Computed values

GGA-PBEsol run on LaBiSc2O6 [I-42m] finished: CBM effective mass = 0.43 m0
r²SCAN run on Pb2HfSnO6 [P4/mmm], at 5 GPa finished: CBM effective mass = 0.29 m0
GGA-PBEsol run on LiAsSe2 [R-3m] finished: CBM effective mass = 0.16 m0
optB88-vdW run on I-AuBr [I41/amd], +1.5% biaxial strain in the (001) plane finished: CBM effective mass = 0.66 m0
GGA-PBEsol run on ordered Hf0.25Zr0.75O2 [Cmmm], at 4 GPa finished: CBM effective mass = 0.77 m0
GGA-PBE run on Ga3Al3As5Sb [Cm], (001) plane strained biaxially by -1% finished: CBM effective mass = 0.06 m0
r²SCAN run on Mg2Zn3O5 [R3m] finished: CBM effective mass = 0.26 m0
GGA-PBE run on Cd3Be3SSe5 [P3m1], -4.5% biaxial strain in the (0001) plane finished: CBM effective mass = 0.12 m0
GGA-PBEsol run on InScZnO4 [R3m], uniaxial strain ε = -1.5% along [1-100] finished: CBM effective mass = 0.26 m0
GGA-PBEsol run on ordered ZnS0.5Se0.5 [P3m1], (0001) plane strained biaxially by +3%, remaining dimensions unchanged finished: CBM effective mass = 0.12 m0
GLLB-SC run on ordered MoS1.5Te0.5 [P3m1], (0001) plane strained biaxially by -4.5%, remaining dimensions unchanged finished: CBM effective mass = 0.49 m0
GLLB-SC run on In2AlP2As [Imm2], -3% uniaxial strain along [010] finished: CBM effective mass = 0.11 m0
r²SCAN run on ruthenium(VIII) oxide [C2/c], (100) plane strained biaxially by +1.5% finished: CBM effective mass = 2.44 m0
GGA-PBE run on GeSi5 [P3m1], +2% biaxial strain in the (0001) plane, other dimensions held (remark: doubtful) finished: CBM effective mass = 0.31 m0
r²SCAN run on kyanite (Al2SiO5) finished: CBM effective mass = 0.42 m0
RPBE run on Sc2InN3 [Immm] finished: CBM effective mass = 0.44 m0
r²SCAN run on ThPtSn [F-43m] (remark: doubtful) finished: CBM effective mass = 0.35 m0
PBE+D3(BJ) run on ScTaCl8 [P2] (remark: doubtful) finished: CBM effective mass = 2.79 m0
LDA run on AuBiTe2O8 [P2] (remark: doubtful) finished: CBM effective mass = 0.71 m0
LAK run on WSSe, sheet, +3.2% biaxial strain in its plane finished: CBM effective mass = 0.30 m0
TASK run on Sc2BN3 [P63mc] finished: CBM effective mass = 0.35 m0
r²SCAN run on magnesium scandium sulfide [Fd-3m] finished: CBM effective mass = 0.56 m0
GGA-PBEsol run on Pb2TiHfO6 [P4/mmm], at 2 GPa (remark: doubtful) finished: CBM effective mass = 0.74 m0
PBE+D3(BJ) run on Mo4S4SeTe3 [Cm], -1.6% biaxial strain in the (100) plane (remark: doubtful: the gap is so narrow that the bands may be inverted) finished: CBM effective mass = 0.53 m0